RbMnBrCl2 in R-3m by r²SCAN+U+rVV10 => E_hull 23 meV atom⁻¹, mass per unit volume 3.45 g/cm³
Hf3Mo3AsP2 in P-62m by r²SCAN => density of states at the Fermi level 0.37 per eV per atom
K1 Pa1 S2 in R-3m by r²SCAN+rVV10 => CIELAB lightness 51, a* 15, CIE b* 16, chroma (C*ab) 22
Al1 Ga1 Mo6 in Pm-3 by r²SCAN => bulk modulus K 240 GPa